Computed values

We ran r2SCAN+U shifted to the HSE06 gap on FrMn(HSO₄)(SO₄)·2H₂O [P1, No. 1] and found that its energy at which direct absorption first reaches 1 per micrometre is 7.45 eV, its calculated absorption onset relative to the band gap is 1.94 eV, its energy at which direct absorption first reaches 10 per micrometre is 7.92 eV, its α_dir(589 nm) is 0.00 per μm and its ideal solar conversion efficiency of a 0.5 micron thick PV cell without phonon-assisted absorption is 0.0 %.

When MgSe [Pmmn] is calculated with r2SCAN+rVV10 shifted to the HSE06 gap, the energy at which direct absorption first reaches 1 per micrometre is 3.73 eV, the calculated absorption onset relative to the band gap is 0.11 eV, the energy at which direct absorption first reaches 10 per micrometre is 4.67 eV, the α_dir(589 nm) is 0.00 per μm and the ideal solar conversion efficiency of a 0.5 micron thick PV cell without phonon-assisted absorption is 0.6 %.

When C6H6N4S2 [P21/c] is calculated with r2SCAN+rVV10 shifted to the HSE06 gap, the energy at which direct absorption first reaches 1 per micrometre is 3.62 eV, the calculated absorption onset relative to the band gap is 0.00 eV, the energy at which direct absorption first reaches 10 per micrometre is 3.64 eV, the α_dir(589 nm) is 0.00 per μm and the ideal solar conversion efficiency of a 0.5 micron thick PV cell without phonon-assisted absorption is 0.8 %.

When silica (SiO₂) [C2/m, No. 12] is calculated with r2SCAN shifted to the HSE06 gap, the energy at which direct absorption first reaches 1 per micrometre is 9.11 eV, the calculated absorption onset relative to the band gap is 1.59 eV, the energy at which direct absorption first reaches 10 per micrometre is 9.47 eV, the α_dir(589 nm) is 0.00 per μm and the ideal solar conversion efficiency of a 0.5 micron thick PV cell without phonon-assisted absorption is 0.0 %.

We ran r2SCAN+rVV10 shifted to the HSE06 gap on C10H12N8S2Zn [C2/c] and found that its energy at which direct absorption first reaches 1 per micrometre is 5.18 eV, its calculated absorption onset relative to the band gap is 0.03 eV, its energy at which direct absorption first reaches 10 per micrometre is 5.98 eV, its α_dir(589 nm) is 0.00 per μm and its ideal solar conversion efficiency of a 0.5 micron thick PV cell without phonon-assisted absorption is 0.0 %.

When Ba₄CaF₁₀ (barium calcium fluoride) [I4/m, No. 87] is calculated with r2SCAN shifted to the HSE06 gap, the energy at which direct absorption first reaches 1 per micrometre is 8.90 eV, the calculated absorption onset relative to the band gap is 0.19 eV, the energy at which direct absorption first reaches 10 per micrometre is 9.49 eV, the α_dir(589 nm) is 0.00 per μm and the ideal solar conversion efficiency of a 0.5 micron thick PV cell without phonon-assisted absorption is 0.0 %.

When CsKCu₂I₄ (cesium potassium copper iodide) [I222, No. 23] is calculated with r2SCAN+rVV10 shifted to the HSE06 gap, the energy at which direct absorption first reaches 1 per micrometre is 3.82 eV, the calculated absorption onset relative to the band gap is 0.10 eV, the energy at which direct absorption first reaches 10 per micrometre is 3.89 eV, the α_dir(589 nm) is 0.00 per μm and the ideal solar conversion efficiency of a 0.5 micron thick PV cell without phonon-assisted absorption is 0.2 %.

We ran r2SCAN shifted to the HSE06 gap on Rb2Zn2Si8O19 [C2] and found that its energy at which direct absorption first reaches 1 per micrometre is 6.48 eV, its calculated absorption onset relative to the band gap is 0.26 eV, its energy at which direct absorption first reaches 10 per micrometre is 8.36 eV, its α_dir(589 nm) is 0.00 per μm and its ideal solar conversion efficiency of a 0.5 micron thick PV cell without phonon-assisted absorption is 0.0 %.

When MgNiAl4O8 [R3m] is calculated with r2SCAN+U shifted to the HSE06 gap, the energy at which direct absorption first reaches 1 per micrometre is 5.44 eV, the calculated absorption onset relative to the band gap is 0.27 eV, the energy at which direct absorption first reaches 10 per micrometre is 5.65 eV, the α_dir(589 nm) is 0.00 per μm and the ideal solar conversion efficiency of a 0.5 micron thick PV cell without phonon-assisted absorption is 0.0 %.

We ran r2SCAN shifted to the HSE06 gap on BO₈Pb₄V [P2₁/c, No. 14] and found that its energy at which direct absorption first reaches 1 per micrometre is 4.10 eV, its calculated absorption onset relative to the band gap is 0.10 eV, its energy at which direct absorption first reaches 10 per micrometre is 4.21 eV, its α_dir(589 nm) is 0.00 per μm and its ideal solar conversion efficiency of a 0.5 micron thick PV cell without phonon-assisted absorption is 0.0 %.

When NaAl(AsO4)F [C2/c] is calculated with r2SCAN shifted to the HSE06 gap, the energy at which direct absorption first reaches 1 per micrometre is 6.86 eV, the calculated absorption onset relative to the band gap is 0.85 eV, the energy at which direct absorption first reaches 10 per micrometre is 7.20 eV, the α_dir(589 nm) is 0.00 per μm and the ideal solar conversion efficiency of a 0.5 micron thick PV cell without phonon-assisted absorption is 0.0 %.

When SrB2S3O13 [Pnma] is calculated with r2SCAN shifted to the HSE06 gap, the energy at which direct absorption first reaches 1 per micrometre is 9.45 eV, the calculated absorption onset relative to the band gap is 0.87 eV, the energy at which direct absorption first reaches 10 per micrometre is 9.73 eV, the α_dir(589 nm) is 0.00 per μm and the ideal solar conversion efficiency of a 0.5 micron thick PV cell without phonon-assisted absorption is 0.0 %.